Si: silicon with 1 N and 2 S added, and 4 Si removed, in charge state +1, structure eaee41 was studied in DFT (r2SCAN), where its energy difference ΔE with respect to the starting configuration equals -2.06 eV.